| Crystal | Symmetry | System | Method | Result |
|---|---|---|---|---|
| Co2CrSe4 | P-42m | on the lattice of Co2CrS4 | rVV10 | mean NN distance 2.283 Å; average Se-site bond length (3 nearest neighbors) 2.286 Å |
| TaTiCN | P-6m2 | on the lattice of TaWCN | r2SCAN meta-GGA | mean NN distance 2.201 Å; average Ti-site bond length (6 nearest neighbors) 2.200 Å |
| Cu3In2Ge | P6/mmm | same cell size and shape as Ni3In2Ge | r2SCAN meta-GGA | mean NN distance 2.548 Å; average Cu-site bond length (10 nearest neighbors) 2.559 Å |
| Hf3Pt2SSe9 | P3m1 | +1% strain along [1-100], no Poisson relaxation | r2SCAN+rVV10 | mean NN distance 2.590 Å; shortest Hf–neighbor distance in the first coordination shell 2.552 Å; maximum first-shell bond length around hafnium 2.686 Å |
| ordered Hf0.5Ti0.5Ru | P4/mmm | same cell size and shape as HfRu2In | r2SCAN meta-GGA | mean NN distance 2.777 Å; average Ti-site bond length (8 nearest neighbors) 2.777 Å |
| tungsten(IV) oxide | Fm-3m | +1% biaxial strain parallel to (001), zero out-of-plane strain | r2SCAN meta-GGA | mean NN distance 2.137 Å; shortest W–neighbor distance in the first coordination shell 2.137 Å; maximum first-shell bond length around tungsten 2.137 Å |
| NiCuSb2 | P-3m1 | +2% biaxial strain in the (11-20) plane, other dimensions held | r2SCAN meta-GGA | mean NN distance 2.619 Å; shortest Sb–neighbor distance in the first coordination shell 2.635 Å; maximum first-shell bond length around antimony 2.782 Å |
| MnCuZn6 | P4/mmm | +2% biaxial strain parallel to (001), zero out-of-plane strain | r2SCAN meta-GGA | mean NN distance 2.637 Å; shortest Zn–neighbor distance in the first coordination shell 2.619 Å; maximum first-shell bond length around zinc 2.857 Å |
| ThSeF2 | Pmmn | on the lattice of ThSF2 | HSE06 hybrid DFT | mean NN distance 2.527 Å; average Se-site bond length (16 nearest neighbors) 3.190 Å |
| Pd2Si3 | P63/mmc | +2.4% strain along [0001], no Poisson relaxation | r2SCAN meta-GGA | mean NN distance 2.487 Å; shortest Si–neighbor distance in the first coordination shell 2.457 Å; maximum first-shell bond length around silicon 2.612 Å |
| BaCd2O3 | P-3m1 | same cell size and shape as SrCd2O3 | r2SCAN meta-GGA | mean NN distance 2.397 Å; average Ba-site bond length (6 nearest neighbors) 2.589 Å |
| hcp lutecium | - | +3% biaxial strain parallel to (11-20), zero out-of-plane strain | r2SCAN meta-GGA | mean NN distance 3.477 Å; shortest Lu–neighbor distance in the first coordination shell 3.477 Å; maximum first-shell bond length around lutetium 3.584 Å |